| compound | symmetry | system | theory | remark | result |
|---|---|---|---|---|---|
| B82-Zr2Al | P6_3/mmc, #194 | r²SCAN geometry | r2SCAN with spin–orbit coupling + Boltzmann transport with a constant relaxation time | the same calculation in r2SCAN missed its lab check on Hall coefficients for a constant mean free path; a component's sign depends on the scattering that is assumed | normal Hall coefficient at 295 K (low field along a, negative for n-type conduction) 0.066 ×10⁻¹⁰ m³/C; low-field ordinary Hall coeff. (295 K, B ∥ c, n-type negative) 4.16 ×10⁻¹⁰ m³/C; ordinary Hall coefficient R0 in the weak-field limit at 295 K, averaged over directions (negative for electron-like carriers) 1.43 ×10⁻¹⁰ m³/C |
| the gas-phase dissociation LaCl2(OMe) → LaCl(OMe) + Cl | - | - | PBE0-D3(BJ)//ωB97X-D3(BJ) | not checked against measurements | bond dissociation energy (BDE) at 0 K 5.23 eV |
| low-cristobalite SiO2 (101) facet terminated by single silanols at 4.9/nm² | - | C atom (in C2H6AlO3; bonded to 3 H and Al) of the adsorbed product of the step O-AlMe2* + O3 → O-AlMe(CH2-OOOH)* (earlier: AlMe3 monomer binds at O-H and loses Me as CH4), θ = 0.61 nm⁻² | r2SCAN ΔSCF on r2SCAN+rVV10 geometries | its lab check passed, but had no case like this; the product may have lower forms | binding energy Eb of the carbon 1s level with respect to the vacuum level of the surface without adsorbates (calibrated to one measured line) 289.37 eV |
| reactant complex of the gas-phase ligand exchange RhCl(CO)2 + Al(N(CH3)2)3 → Rh(N(CH3)2)(CO)2 + Al(N(CH3)2)2Cl | - | in the singlet electronic state | ωB97X-D3(BJ) | - | entropy relative to the separated reactants at 298 K and 1 bar -201.4 J/(mol K); length of the additional Rh-Al bond between the two reactants 2.57 Å; Mayer bond order of the extra rhodium–aluminum bond connecting the two reactant fragments 0.33; net charge of the first reactant fragment from Hirshfeld population analysis -0.03 e |
| H/O/TiN(111) with a full O layer on the next-layer N sites and an H:O ratio of 1:3, H sitting on O | - | reaction O-H* + MoOCl4 → O-MoOCl3* + HCl, in-plane cell area 0.93 nm², pressure of the gas 10 Pa | transition-state theory on optB88-vdW//r2SCAN+rVV10 | r2SCAN+rVV10 missed its lab check on sticking probabilities; a lower path may exist; includes a rearrangement of the surface; with estimated vibrations | log₁₀ of the net reaction rate per surface site (s⁻¹) at 150 °C, side reactions ignored 4.2; log₁₀ of the net reaction rate per surface site (s⁻¹) at 250 °C, side reactions ignored 4.2; log₁₀ of the net reaction rate per surface site (s⁻¹) at 350 °C, side reactions ignored 4.1; log₁₀ of the net reaction rate per surface site (s⁻¹) at 450 °C, side reactions ignored 4.1 |
| Al2=O• dangling bond near the a-Al2O3/1L WSe2 interface | - | within non-crystalline Al2O3, 1.3 Å from interface no. 1 | HSE06+D3(BJ) | one site in one model; shallow levels aren't counted; a metastable neutral radical may be missing | charge state of lowest formation energy for EF from Ev to Ec of monolayer WSe2 -1 e |
| AlF adsorbed on Al-terminated γ-TiAl(110) | - | - | rev-vdW-DF2 | this method missed its lab check on binding energies | harmonic-oscillator adsorption free energy at 10 Pa, 200 °C -0.96 eV; harmonic-oscillator adsorption free energy at 10 Pa, 300 °C -0.73 eV; harmonic-oscillator adsorption free energy at 10 Pa, 400 °C -0.51 eV |
| amorphous indium gallium zinc oxide with an atomic ratio of In:Ga:Zn = 2:2:1 | - | O atom (bonded to 2 Ga and 1 Zn; 2.84 Å from the defect) at interstitial H (charge -1; as H on metal; nearest metals In at 1.9 Å, In at 2.0 Å, Ga at 2.6 Å, Ga at 3.1 Å and In at 3.1 Å) | r2SCAN | not checked against measurements; a learned potential made the glass; usually not the lowest form at this charge; without the cell's charged background, about 0.2 eV higher per unit of positive charge; with the core hole its sign may differ | initial-state O 1s core-level shift (CLS) from the mean O binding energy in the defect-free film -0.18 eV; initial-state ΔBE(O 1s) vs. the same atom without the defect -0.08 eV |
| reaction Al(C2H5)(Cp)* → Al(Cp)* + C2H5* on Al/Rh-terminated RhAl(110) | - | - | harmonic transition-state theory on rev-vdW-DF2 | this method missed its lab check on barriers | log10 kf(200 °C) in s⁻¹ 1.9; log10 kf(300 °C) in s⁻¹ 4.0; log10 kf(400 °C) in s⁻¹ 5.5; log10 of the reverse rate constant in s⁻¹ at 300 °C, per site at unit coverages 4.9 |
| amorphous HfO2 with 6.7×10¹⁴ OH/cm² | - | reaction MeSO3H → O3SMe* + H* (by O-H scission; MeSO3H = methanesulfonic acid), in-plane cell area 1.19 nm², pressure of the gas 10 Pa | transition-state theory on HSE06-D3(BJ)//r2SCAN+rVV10 | r2SCAN+rVV10 missed its lab check on sticking probabilities; no saddle was found; one patch of a glass that a learned potential made; the product can fall back, so it assumes a further step that takes 1 s | log₁₀ of the net reaction rate per surface site (s⁻¹) at 150 °C, side reactions ignored 4.4; log₁₀ of the net reaction rate per surface site (s⁻¹) at 250 °C, side reactions ignored 4.4; log₁₀ of the net reaction rate per surface site (s⁻¹) at 350 °C, side reactions ignored 3.0; log₁₀ of the net reaction rate per surface site (s⁻¹) at 450 °C, side reactions ignored 0.7 |
| aqueous cleavage of the Si-Cl bond of Si(OSiH3)(OH)2-Cl (a cluster model of SiO2 with leftover Cl) by HF | - | 1 M etchant, 3 more waters treated explicitly, associative channel | DLPNO-CCSD(T)/CBS//B3LYP-D4 plus ωB97M-V/SMD solvation | this method missed its lab check; the change with temperature is unreliable | base-10 logarithm of the per-bond Eyring rate in s⁻¹ at 80 °C and an etchant concentration of 1 mol L⁻¹ 3.3 |
| the gas-phase dissociation Ag(Me-amd) → Ag + Me-amd | - | Me-amd: N,N'-dimethylacetamidinato | PBE0-D3(BJ)//ωB97X-D3(BJ) | not checked against measurements | bond dissociation energy (BDE) at 0 K 1.74 eV |
| single Rh atom on freestanding 1T-PtS2 monolayer with two S vacancies at nearest sites on opposite faces | - | at the saddle point for penetration through the sheet | r2SCAN+rVV10 | - | absolute out-of-plane displacement from the sheet mid-plane 0.87 Å; net Bader charge of Rh 0.25 e; local magnetic moment on the Rh atom from Hirshfeld partitioning 0.56 μ_B; total spin moment of the cell 1 μ_B; minimum Rh–S distance 2.27 Å; minimum Rh–Pt distance 2.52 Å |
| vacuum-separated ZrO2 (010) slab containing 6 cation layers and constructed from the monoclinic structure (space group P21/c) | - | 2 NH3 adsorbed on each surface per 27 Å² cell | LDA on r2SCAN+rVV10 geometries | not checked against measurements; sensitive to the arrangement of H | absolute vacuum-level difference between the two surfaces 0.01 eV |
| alpha-MoSi2 | - | point defect Co_Mo | PBEsol | not checked against measurements | hydrostatic strain-induced shift in formation energy at ΔV/V = -1.5% -81 meV; hydrostatic strain-induced shift in formation energy at ΔV/V = +1.5% 73 meV; change in defect formation energy at +2% biaxial strain in the (001) plane 73 meV; strain-induced shift in formation energy, uniaxial stress along [100], ε = -1% -37 meV; strain-induced shift in formation energy, uniaxial stress along [100], ε = +1% 12 meV |
| perovskite BaTiO3 with 2 Ta for Ti and 1 Ba vacancy in 8 formula units | - | lowest arrangement found, stress-free, space group Cm, pseudocubic axes a ≤ b ≤ c, single domain at 0 K and fixed strain | r2SCAN+rVV10 with PBEsol's Born charges and ε∞ | this method missed its lab check; the cell is polar, so this may be a frozen ferroelectric's response | relative permittivity εr in the b direction from the D–E chord between ±1 MV/cm 98.4; induced polarisation along the b axis at 1 MV/cm, in the stiffer sense 6.37 μC/cm2; stored energy density at 1 MV/cm along the b axis for the stiffer field polarity 2.78 J/cm³; induced polarization along b at 1 MV/cm for the field polarity with the larger response 10.88 μC/cm2; energy-storage density W at E = 1 MV/cm (E ∥ b, softer polarity) 5.28 J/cm³ |
| amorphous InGaO_x (In/Ga = 3/1) | - | O atom (bonded to 2 In and 1 Ga; 2.94 Å from the defect) at interstitial H (charge +1; as a hydroxyl; nearest metals In at 2.5 Å, In at 2.7 Å, In at 2.7 Å, In at 2.9 Å and In at 3.2 Å) | r2SCAN | not checked against measurements; a learned potential made the glass; without the cell's charged background, about 0.2 eV higher per unit of positive charge; with the core hole its sign may differ | initial-state O 1s core-level shift (CLS) from the mean O binding energy in the defect-free film -0.02 eV; initial-state ΔBE(O 1s) vs. the same atom without the defect 0.09 eV |
| clean TiO2 anatase (101) | - | ordered monolayer of the thiol C8H18S (R-SH → RS* + H*, R = octyl, H* on a surface anion), 3.45 molecules per square nanometre, with 2 in the computational cell | r2SCAN+rVV10 on rev-vdW-DF2 geometries | not checked against measurements; protons moved, so the layer isn't quite the equation's product | ΔE_rxn per molecule (vs uncoated surface + gas, negative if favourable) -1.41 eV |
| 4H-SiC | - | point defect Mn_Si, 4H polytype, charge 0, spin 3/2, on the hexagonal site of Si, about C3v symmetry, nucleus: Mn with 4 C at 1.96 to 2.00 Å, part of the defect and with the most spin | DD-PBE0 on HSE06 geometries | transition-metal guests' couplings missed their lab check; may be spin-contaminated; the orbital term is left out, and may be large | A_iso(⁵⁵Mn) -69.0 MHz; axial hyperfine constant b(⁵⁵Mn) (A∥ = A_iso + 2b) 31.0 MHz |
| electron-impact fragmentation of Mo(CO)6 gas into the anion Mo(CO)5⁻ and the cation CO⁺ | - | - | r2SCAN-D4//ωB97X-D3(BJ) | not checked against measurements | thermochemical reaction threshold ΔE(0 K) 13.44 eV |
| gas-phase dissociative ionization e⁻ + Pt(acac) → Pt⁺ + acac + 2 e⁻ | - | acac: acetylacetonato | B2GP-PLYP-D3(BJ)//ωB97X-D3(BJ) | not checked against measurements; includes a large, rough spin-orbit shift | thermochemical reaction threshold ΔE(0 K) 11.89 eV |
| silicon dangling bond with three oxygen back bonds near the interface between SiO2 and the polar surfaces of 4H-SiC | - | 4.6 Å into the amorphous SiO2 from interface 1, the Si face, (0001), of 4H-SiC against SiO2, total charge 0, reaction: Si-H + HCl → Si-Cl + H2 | HISS + transition-state theory with a kT/h prefactor | one path at one site in one model; an end point may not be fully relaxed; not checked against measurements | common logarithm of the forward rate coefficient in s⁻¹, with zero-point correction, at 125 °C -9.2; common logarithm of the forward rate coefficient in s⁻¹, with zero-point correction, at 400 °C 0.1 |
| COH* → CO* + H* on Ru(10-11) | - | - | optB88-vdW//rev-vdW-DF2 | not checked against measurements | ΔrE for separately adsorbed species -0.60 eV |
| CF2 adsorbed on fluorinated β-Ga2O3(010), with 2.9 terminal F and 8.7 bridging F per nm² | - | coverage 0.73 per nm², intact | RPBE-D3//r2SCAN+rVV10 | not checked against measurements; the surface is metastable, as it has a lower form; a bond of the surface opens | adsorption energy, negative when adsorption is favourable -1.41 eV |
| Ag at the Σ5 (210)[001] symmetric tilt grain boundary in fcc Cu | - | substitutional at Cu site, 1.17 solute atoms/nm² | r2SCAN | - | shortest Ag–Cu interatomic distance 2.68 Å; Bader charge on the silver solute -0.11 e; change in grain boundary normal expansion with respect to the clean boundary 0.07 Å |
| transition state of the gas-phase reaction Hf(CH3O)3Cp + Si(OH)2(OSiH3)2 → Hf(OSi(OH)(OSiH3)2)(CH3O)3 + CpH | - | singlet path; second reactant: a molecular model of a geminal silanol; surface modeled: silica | ωB97X-D3(BJ) | - | r(H–C) for the bond being formed 1.38 Å; H–C Mayer bond order (forming bond) 0.50 |
| bare NiAl(110) | - | O atom (in OS; bonded to S, and to Al of the surface) of reacted SOCl2 (split into OS (on Al and Ni) and 2 × Cl (on Al and Ni)), coverage 1.08 per nm² | PBEsol ΔSCF on r2SCAN+rVV10 geometries | its lab check passed, but had no case like this; other products may be lower | O 1s core-level binding energy relative to EF (calibrated against one experimental peak) 530.13 eV |
| wet-etch step in which aqueous HF2⁻ and NH4⁺ together break the Sn-O bond of the SnO2 model Sn(OH)3-OSn(OH)3 | - | extra explicit H2O: 3, etchant: 1 mol/L, preassociated, pathway: metal binds incoming ligand first | r2SCAN-D4/SMD//B3LYP-D4 | this method missed its lab check; the change with temperature is unreliable; the metal has fewer neighbors than in many solids, so may react far more easily than its film; the metal may hold too few waters; ωB97M-V's barriers on metals are below measured ones; forms with a further bridge, which can be much lower, were left out | lg(k/s⁻¹) per bond from Eyring theory at 80 °C and c(preassociated etchant) = 1 mol/L 5.4 |
| quartz-type GeO2 | - | V_O–V_O complex, charge -1, spin 1/2, about C2 symmetry, nucleus: Ge with 2 O at 1.83 Å, with the most spin | DD-PBE0 on HSE06 geometries | the isotropic part lacks core polarization | isotropic ⁷³Ge hyperfine constant -518 MHz; ⁷³Ge axial hyperfine parameter b (defined by A∥ = a + 2b) -9.98 MHz |
| gaseous CrO(OH)⁻ | - | quintet, anion of: hydroxooxochromium | PBE0-D3(BJ)//ωB97X-D3(BJ) | - | triplet–quintet electronic energy gap, E(triplet) − E(quintet) 0.48 eV |
| H2O adsorbate on a hydroxylated Y2O3(111) surface (bixbyite structure) with a bridging OH coverage of 3.1 per nm² | - | adsorbed as the whole molecule, 0.52 per square nanometre | r2SCAN+rVV10 | at best metastable, as a reacted form is lower in r2SCAN+rVV10; a bond of the surface opens | shortest bond from adsorbate O to surface Y 2.41 Å; shortest H-bond donated by the adsorbate (O–H···O, H···acceptor distance) 1.56 Å; largest change in oxygen-hydrogen bond length on adsorption 0.062 Å |
| Si(001)–Si4O5N2 interface | - | O atom (bonded to 2 Si at 1.68 Å with an angle of 145°; 3.7 Å from the defect's centre; 2.7 Å into the amorphous Si4O5N2 from the interface) at interstitial H (charge +1; 4.9 Å into the amorphous Si4O5N2 from the interface) in a stack | PBEsol ΔSCF on HSE06 geometries | atoms' shifts narrowly missed their lab check; one small model of the interface | O 1s core-level shift (CLS) referenced to the same atom in the defect-free cell 0.43 eV; O 1s chemical shift due to initial-state effects, relative to the same atom in the defect-free system 0.45 eV; final-state contribution to the O 1s core-level shift relative to the same atom without the defect -0.02 eV |